Calculated properties

Formula & Space group & Functional & Result & measured \\
\hline
Ni$_3$Sn & #194 & optPBE-vdW & heat of formation -0.2 eV atom⁻¹ & formation enthalpy -93.8 kJ/mol (LT, 298 K) \\
Na2Li2SnO4 & C2/m & DFT (LDA) & volume 12 Å^3/atom & - \\